DFT results

Within r2SCAN+rVV10, VBr3 [Fddd] is found to have a ρ of 4.42 g/cm^3, an energy relative to competing phases of -47 meV/atom and a cohesive energy of the solid of 3.51 eV/atom. When VBr3 (R-3) is measured, the density is 4.2 g/cm³ (293 K, pyknometry) and the cohesive energy is 3.36 eV per atom (heats of formation). Within r2SCAN+rVV10, a (101) slab of ordered PtSb0.5As1.5 [P21] is found to have a specific surface energy of 1.55 J m-2. Within HSE06, Se3ZnZr [P-3m1] is found to have a theoretical E_gap of 1.30 eV. Ni2Si3 [P63/mmc] was studied in r²SCAN, where its net magnetization equals 0.00 μB per atom. Within r2SCAN+rVV10, F4InTl [P21/m] is found to have a net magnetization of 0.00 μB per atom. A (0001) slab of C2Sn2TaTi2 [P-3m1] was studied in r²SCAN, where its work function equals 5.07 eV. Within r²SCAN, a (321) slab of As4Pa3 [I-43d] is found to have a specific surface energy of 1.18 J m-2. 2-MnP4 [P-1] was studied in r²SCAN, where its ρ equals 4.10 g/cm^3, its energy relative to competing phases equals -69 meV/atom and its cohesive energy of the solid equals 3.70 eV/atom. In the lab, it shows a density of 4.065 g/cm³ (triclinic 2-layer (2L), 298 K, X-ray density). Hf2S4Tl [P2/c] was studied in r²SCAN, where its net magnetization equals 0.00 μB per atom. Within r²SCAN, Ga11O18Zr [Cm] is found to have a net magnetization of 0.00 μB per atom. Within r²SCAN, Hf6NiTe8 [R-3] is found to have a modulus of elasticity in shear of 11 GPa and a tensile modulus of 29 GPa. Within the study of a defect (r2SCAN+rVV10, along one configuration coordinate), the Si(P) defect in ordered AlAs0.2P0.8 [Cmc21] is found to have a room-temperature linewidth of the acceptor emission band of 0.26 eV and a HR factor of the defect of 4.7. Sn2GeS3 [Pnma] was studied in r2SCAN+rVV10, where its ΔH_f equals -0.44 eV/atom. A (010) slab of HfO8PbTi2 [C2/c] was studied in r2SCAN+rVV10, where its ionisation energy I at the semilocal level equals 7.82 eV and its electron affinity E_ea calculated with a semilocal XC functional equals 5.29 eV. NaLa4Y22N26 [P4/mmm] (no spin) was studied in r²SCAN, where its ρ equals 5.53 g/cm^3, its cohesive energy of the solid equals 6.19 eV/atom and its electronic density of states at the Fermi level N(E_F) equals 0.049 per eV per atom. Within r²SCAN, IrSiTi [F-43m] is found to have a ρ of 8.93 g/cm^3, a cohesive energy of the solid of 6.34 eV/atom and an electronic density of states at the Fermi level N(E_F) of 0.82 per eV per atom. Within r²SCAN, Ba2NdReO6 [C2/m] (remark: 4f moments left out) is found to have a net magnetization of 0.00 μB per atom. Within r2SCAN+U, RhVO4 [C2/m] is found to have a modulus of elasticity in shear of 57 GPa and a tensile modulus of 155 GPa. Within r2SCAN+rVV10, ClFHO3Y3 [P-3m1] is found to have a net magnetization of 0.00 μB per atom. Within a learned potential, on a structure that the potential relaxed and DFT didn't, CaHf7S12 [C2/m] is found to have a mean atomic volume of the structure optimised with a machine-learned potential and not with DFT of 21.00 Å^3/atom, a MLFF formation energy E_form of the MLFF-optimised structure without DFT re-optimisation of -1.829 eV/atom and a MLIP energy above competing phases (MLIP-relaxed structure, no DFT relaxation) of 34 meV/atom. A (0001) slab of Ca4Nb2O9 [P-3c1] was studied in r²SCAN, where its specific surface energy equals 0.86 J m-2. The neutral v(N) defect in CoFeN7V5 [P3m1] (under nitrogen-rich conditions) was studied in r²SCAN, where its formation energy E_f equals 0.40 eV. Within r²SCAN, a (13-2) slab of Cs8HfMo6O24 [C2/m] is found to have a specific surface energy of 0.28 J m-2. Within HSE06, GeO6Ta2 [Cc] is found to have a theoretical E_gap of 3.33 eV.